First-principles data

1. rhombohedral Ba4Si5Ge3 (space group R3): DFT (LDA) (remark: doubtful: it includes the strain energy of another functional's geometry) mixing energy relative to BaSi2 and BaGe2 in the P4332 structure 9.02 meV atom⁻¹